DFT results

Formula; Space group; System; experiment; Method; Remark; Result
TiMo4Cr3N8; P3m1; external pressure of 4 GPa; -; optB86b-vdW; -; density of states within about 0.4 eV of the Fermi energy 0.560 states/eV per atom
NbW3S8; P-6m2; -; -; DFT (LDA); doubtful; density of states within about 0.4 eV of the Fermi energy 0.185 states/eV per atom
Ge; I4/mmm; I4/mmm before relaxation; -; DFT-r2SCAN; -; "density of states within about 0.4 eV of the Fermi energy 0.432 states/eV per atom; energy difference ΔE relative to the diamond-type (A4) structure 548.9 meV per atom"
PbGe11; P3m1; -; -; DFT-PBEsol; -; "density of states within about 0.4 eV of the Fermi energy 0.129 states/eV per atom; Voigt–Reuss–Hill shear modulus 35.34 GPa; Young's modulus E in the Hill approximation 88.95 GPa; single-crystal elastic constant C11 110.7 GPa; single-crystal elastic constant C12 40.43 GPa; single-crystal elastic constant C13 29.84 GPa"
SnZr2WSe8; P3m1; lattice parameters set to SnZr2WS8 values; -; DFT (LDA); -; density of states within about 0.4 eV of the Fermi energy 0.279 states/eV per atom
CoS2; Pa-3; -; ordered moment 0.9 μB (pyrite type, for Co, neutron diffraction and NMR); AM05; -; "density of states within about 0.4 eV of the Fermi energy 0.575 states/eV per atom; spin polarisation of the electronic states near the Fermi level 26.42 %; maximum site-projected spin moment 0.898 μ_B"
L12 Fe3Al; Pm-3m; spins alternating (111) planes; Fe3Al (DO3, Fm-3m): ordered moment 2.16 μB (for Fe, 298 K, Fe_II site (8 Fe neighbours), spin moment, neutron diffraction); AM05; -; "density of states within about 0.4 eV of the Fermi energy 1.251 states/eV per atom; maximum site-projected spin moment 1.617 μ_B"
CsMo2O6; Fd-3m; -; -; optB86b-vdW; -; "density of states within about 0.4 eV of the Fermi energy 0.466 states/eV per atom; spin polarisation of the electronic states near the Fermi level 39.49 %; maximum site-projected spin moment 0.375 μ_B"
Zr3Fe6Sn2C; P-3m1; -; -; DFT (LDA); -; density of states within about 0.4 eV of the Fermi energy 0.742 states/eV per atom
SnSi11; P3m1; -; -; DFT-PBEsol; -; density of states within about 0.4 eV of the Fermi energy 0.081 states/eV per atom
Ta2VAl9; Fmmm; -; -; DFT-r2SCAN; -; density of states within about 0.4 eV of the Fermi energy 0.179 states/eV per atom
TaSi5C6; P3m1; -; -; DFT (LDA); -; density of states within about 0.4 eV of the Fermi energy 0.190 states/eV per atom
Pb5Si6; C2/c; external pressure of 6 GPa; -; DFT-PBE; -; density of states within about 0.4 eV of the Fermi energy 0.426 states/eV per atom
ReMoO6; P4/nmm; -; -; rSCAN; doubtful; density of states within about 0.4 eV of the Fermi energy 0.154 states/eV per atom
TiTaNb5N7; I4mm; +2.4% shear deformation between [001] and [100]; -; DFT-PBEsol; -; density of states within about 0.4 eV of the Fermi energy 0.446 states/eV per atom
Li5CdAg6Sn4; Fmm2; -3% uniaxial strain along [001], other dimensions held; -; PW91; -; density of states within about 0.4 eV of the Fermi energy 0.265 states/eV per atom